DFT results

DFT-r2SCAN gives Pb2ScAsS6 (Fm-3m, no. 225) a density of states within about 0.2 eV of the Fermi level of 0.503 states/eV per atom.
DFT (LDA) gives simple cubic elemental antimony (at p = 1 GPa) a density of states within about 0.2 eV of the Fermi level of 0.498 states/eV per atom and a mean Fermi velocity of 15.72 10⁵ m/s.